Computed values

Task: estimate the r2SCAN+D3(BJ) result for Bi$_{2}$OSeCl$_{2}$ (space group P$\bar{4}$m2, no. 115).
Answer: computed E$_{g}$ 1.17 eV

Task: estimate the LAK result for CaZn5 (space group P6/mmm).
Answer: computed E$_{g}$ 0.00 eV

Q: What does GGA-PBE give for Ge$_{5}$Si$_{7}$ (space group P3m1, no. 156) (-1.5% biaxial strain in the (10-10) plane, other dimensions held) (remark: doubtful: the gap is so narrow that the bands may be crossed or inverted)?
A: The computed E$_{g}$ is 0.03 eV.

Task: estimate the HSE06@PBE result for ZrSiC$_{2}$ (space group R3m, no. 160) (+0.8% uniaxial strain along [0001]).
Answer: computed E$_{g}$ 1.76 eV

Q: What does GGA-PBE give for ordered W$_{0.5}$Mo$_{0.5}$O$_{2}$ (space group P$\bar{4}$2$_{1}$m, no. 113) (on the lattice of WHfO4)?
A: The computed E$_{g}$ is 0.00 eV.

Task: estimate the rev-vdW-DF2 result for Si2CGe (space group P3m1) (at 4 GPa).
Answer: computed E$_{g}$ 0.00 eV

Task: estimate the HSE06 hybrid DFT result for L12 SnPd$_{3}$.
Answer: computed E$_{g}$ 0.00 eV

Task: estimate the r2SCAN meta-GGA result for Na$_{3}$CuI$_{4}$ (space group R$\bar{3}$m, no. 166) (at 0.5 GPa).
Answer: computed E$_{g}$ 2.28 eV

Task: estimate the PBE0@PBE result for a 2D slab of ordered Sn$_{0.5}$Ge$_{0.5}$Se.
Answer: computed E$_{g}$ 1.83 eV

Task: estimate the GGA-PBEsol result for ReO3-type tungstia.
Answer: computed E$_{g}$ 0.54 eV
Measurements on WO3 (monoclinic, P21/c) find a band gap of 2.79 eV (powder, sheet-like crystals with predominant {002} facets).

Q: What does HSEsol give for Ti$_{2}$NF$_{2}$Cl (space group Pmmm, no. 47)?
A: The computed E$_{g}$ is 0.00 eV.

Q: What does GW (G0W0@PBEsol) give for rutile SnO2 (space group P42/mnm)?
A: The computed E$_{g}$ is 2.43 eV.
Measurements on SnO2 (P42/mnm) find a band gap of 3.6 eV (n-type).